DFT results

According to HSE06 (partly with r2SCAN force constants) + T-matrix and Boltzmann transport, Sb on Ga's site in ZnInGaO4 (R3m) (ordered model, charge +2, no free-carrier scattering, 1e20 defects/cm³, averaged over directions) (remark: the same calculation in r2SCAN missed its lab check on dopants that give free carriers; the defect's scattering is probably a little low; the real, disordered material conducts heat much less well) has a lattice thermal conductivity at 300 K (free paths limited by boundaries to 20 nm) of 5.23 W/(m K), a lattice thermal conductivity at 300 K (free paths limited by boundaries to 100 nm) of 9.22 W/(m K) and a lattice thermal conductivity at 300 K (free paths limited by boundaries to 1000 nm) of 15.7 W/(m K).
At the HSE06 (partly with r2SCAN force constants) + T-matrix and Boltzmann transport level, substitutional As on the O site ($\mathrm{As_{O}}$) in corundum (Al$_{2}$O$_{3}$) (charge +5, As relaxed off the site, like an interstitial beside a vacancy, no free-carrier scattering, averaged over directions) (remark: the same calculation in r2SCAN missed its lab check on dopants that give free carriers; the defect's scattering is probably a little low; rough, as it's largely extrapolated to long waves; rough, as an atom is too loosely held to be harmonic) shows a lattice thermal conductivity at 300 K (1e21 defects/cm³) of 6.66 W/(m K).
According to PBEsol (partly with r2SCAN force constants) + T-matrix and Boltzmann transport, substitutional As on the Ga site ($\mathrm{As_{Ga}}$) in wurtzite GaN (P6$_{3}$mc, no. 186) (neutral, 1e20 defects/cm³) (remark: the same calculation in r2SCAN missed its lab check) has a lattice thermal conductivity at 300 K (perpendicular to c) of 107 W/(m K) and a lattice thermal conductivity at 300 K (along c) of 89.9 W/(m K).
At the HSE06 (partly with r2SCAN force constants) + T-matrix and Boltzmann transport level, a substitutional Cr dopant ($\mathrm{Cr_{C}}$) in diamond (C) (neutral, 2 unpaired electrons, 1e20 defects/cm³) (remark: the same calculation in r2SCAN missed its lab check; leaves out scattering by the defect's spin or reorientation; from a small supercell, whose images affect the defect strongly) shows a lattice thermal conductivity at 300 K (with only the defect's mass change) of 778 W/(m K) and a lattice thermal conductivity at 300 K (with only the defect's force-constant change) of 824 W/(m K).
At the HSE06 (partly with r2SCAN force constants) + Boltzmann transport (3- and 4-phonon and isotope scattering) level, zinc-blende GaP (F-43m) (remark: only informally compared with measurements) shows a lattice thermal conductivity at 300 K (free paths limited by boundaries to 20 nm) of 8.39 W/(m K), a lattice thermal conductivity at 300 K (free paths limited by boundaries to 100 nm) of 23.5 W/(m K) and a lattice thermal conductivity at 300 K (free paths limited by boundaries to 1000 nm) of 63.0 W/(m K).
According to r2SCAN + T-matrix and Boltzmann transport, substitutional Sb on the Si site ($\mathrm{Sb_{Si}}$) in 4H-SiC (P6$_{3}$mc, no. 186) (4H polytype, hexagonal (h) Si site, charge +1, no free-carrier scattering, averaged over directions) (remark: this method missed its lab check on dopants that give free carriers; the defect's scattering is probably a little low; rough, as it's largely extrapolated to long waves) has a lattice thermal conductivity at 300 K (1e21 defects/cm³) of 59.0 W/(m K).
At the r2SCAN + T-matrix and Boltzmann transport level, substitutional Sc on the Mg site ($\mathrm{Sc_{Mg}}$) in B1 MgO (charge +1, no free-carrier scattering, 1e20 defects/cm³) (remark: this method missed its lab check on dopants that give free carriers; the defect's scattering is probably a little low) shows a lattice thermal conductivity at 300 K (with only the defect's force-constant change) of 50.1 W/(m K).
At the PBEsol (partly with r2SCAN force constants) + T-matrix and Boltzmann transport level, substitutional Mg on the B site ($\mathrm{Mg_{B}}$) in c-BN (charge -1, no free-carrier scattering, 1e20 defects/cm³) (remark: the same calculation in r2SCAN missed its lab check on dopants that give free carriers; the defect's scattering is probably a little low) shows a lattice thermal conductivity at 300 K (free paths limited by boundaries to 20 nm) of 56.7 W/(m K), a lattice thermal conductivity at 300 K (free paths limited by boundaries to 100 nm) of 135 W/(m K) and a lattice thermal conductivity at 300 K (free paths limited by boundaries to 1000 nm) of 242 W/(m K).